We ran r2SCAN+D3(BJ) on HfPt₂S₅Te [Cm, monoclinic] and found that its mean distance from S to its 3 nearest neighbours is 2.435 Å.
When the (11-20) face of InScO₃ [R3c, rhombohedral] (t_film = 5.4 Å) is calculated with DFT (PBEsol), the mean distance to the nearest neighbour is 2.034 Å, the distance between the film's outermost nuclei is 4.575 Å and the shortest distance between two atoms is 1.982 Å.
We ran AM05 on an atomically thin sheet of MoS₂ (molybdenum(IV) sulfide) and found that its ionization potential is 5.81 eV.
When W2P3N [Cm] is calculated with DFT (PBEsol), the formation energy is -0.28 eV/atom.
When an atomically thin sheet of BiSbSeTe₂ [C2/m, monoclinic] (1-layer-thick film) is calculated with PBE+D3(BJ), the calculated band gap is 0.77 eV.
When a neutral Si-on-Sn antisite (site 2 of 2) in GeSn3Si2N8 [C2] (28-atom cell) is calculated with DFT (PBEsol), the mean outward shift of the defect site's first shell of neighbours is -0.256 Å and the largest shift of a host atom is 0.344 Å.
We ran DFT (PBE) on the (010) surface of ZrTiN [Cmmm] (15.4 Å film) and found that its surface energy is 2.43 J/m2.
We ran r2SCAN meta-GGA on Ga₃BAs₄ [P-43m, cubic] and found that its calculated widest gap near the Fermi level is 0.751 eV and its calculated gap between filled and empty levels is 0.751 eV.
When ordered Al₀.₅In₀.₂₅Ga₀.₂₅P [Pm, monoclinic] is calculated with SCAN, the calculated band gap is 1.60 eV.
When the (110) face of stishovite (silicon dioxide) [P4₂/mnm, tetragonal] (t_film = 14.8 Å) is calculated with PBE+D3, the electron affinity is 3.85 eV. In the lab, SiO2 (phase not stated) shows an electron affinity of 0.9 eV.
We ran HSE06@PBE on the (110) surface of GeSiO4 [I41md] (4.4 Å film) and found that its ionization potential is 10.05 eV.
We ran PET-MAD-S 1.6 (machine-learned potential) on Pd₃PtGeSi₃ [Pm, monoclinic] and found that its formation energy is -0.53 eV/atom.